DFT results

Formula	System	Method	Remark	Result
strontium-doped ZrO2 in the polar Pca2_1 phase, Sr on 3.12% of cation sites with compensating V_O on 1.56% of O sites	(111) film at -1% biaxial strain, one quasi-random Zr31SrO63 cell	r2SCAN+rVV10	not checked against measurements	⟨ε^S⟩, static relative permittivity 24.5; static dielectric constant normal to the film at fixed strain 25.5; ε_∞ (mean) 5.00; clamped static relative permittivity along a (long axis) 21.0; clamped static relative permittivity along b 25.3; static dielectric tensor component ε_33 at fixed strain, with 3 along the polar axis c 27.2
BaTiO3 perovskite	(111) film clamped to the lattice of SrRuO3, space group R3m, pseudocubic axes a ≤ b ≤ c, single domain at 0 K and fixed strain	r2SCAN+rVV10 with PBEsol's Born charges and ε∞	this method missed its lab check; functionals disagree over twofold along one direction; the cell is polar, so this may be a frozen ferroelectric's response	orientationally averaged static dielectric constant 66.3; out-of-plane static dielectric constant 49.6; static dielectric constant along a 65.9; static dielectric tensor component ε_bb 65.9; static permittivity parallel to the c axis 66.9